When MgInF$_5$ (space group Immm, No. 71) is calculated with RPA@r2SCAN (remark: doubtful: it includes the strain energy of another functional's geometry), the enthalpy of formation is -3.08 eV/atom.

When InAl$_5$SbAs$_5$ (space group P3m1, No. 156) (under 4 GPa pressure) is calculated with r2SCAN meta-GGA, the volume per atom is 23.5 Å3/atom.

When Mn3AlTe6 (space group Pm) (at 3 GPa) is calculated with r2SCAN meta-GGA, the magnetization M is 1.01 Bohr magnetons per atom.

When Fe6CN2 (space group P-31m) (at 15 GPa) is calculated with r2SCAN meta-GGA, the density of electronic states g(E) within roughly 0.2 eV on either side of the Fermi level is 0.657 states/eV per atom, the spin polarization near the Fermi level is -45.20 % and the largest atomic spin magnetic moment is 2.396 Bohr magnetons.

When ordered W$_{0.5}$Mo$_{0.5}$Se$_{1.5}$Te$_{0.5}$ (space group P$\bar{3}$m1, No. 164) is calculated with HSE06 hybrid DFT, the computed minimum direct band gap is 1.467 eV.

We ran r2SCAN+D3(BJ) on C4F6 (space group R-3m) (at 4.5 GPa) and found that its volume per atom is 10.8 Å3/atom.

We ran DFT (PBEsol) on Ti$_7$Cr (space group I4/mmm, No. 139) and found that its volume per atom is 15.7 Å3/atom.

When AlMo (space group R-3m) is calculated with r2SCAN meta-GGA, the density of electronic states g(E) within roughly 0.4 eV on either side of the Fermi level is 0.612 states/eV per atom and the energy relative to the C2/m phase is 152.8 meV atom⁻¹.

We ran optB88-vdW on Sr2Se3 (space group P-1) and found that its computed minimum direct band gap is 1.041 eV.

When Ti$_4$CoSe$_8$ (space group C2/m, No. 12) is calculated with DFT (PBEsol), the frequency of the lowest Γ-point optical mode (negative values denote imaginary frequencies) is 106.9 cm^-1.

When LaYMgAl (space group P4mm, No. 99) is calculated with PET-OMat-S (machine-learned potential), the enthalpy of formation is -0.26 eV/atom.

We ran PET-MAD-S 1.6 (machine-learned potential) on CdHg$_2$S$_2$Se (space group Cmc2$_1$, No. 36) and found that its Hill shear modulus is 14.10 GPa, its polycrystalline Young's modulus (Hill) is 38.84 GPa, its ν$_{VRH}$ is 0.377, its longitudinal sound speed in the polycrystalline material is 3.257 km s⁻¹, its polycrystalline transverse sound velocity is 1.448 km s⁻¹ and its Debye temperature (elastic) is 162.1 K.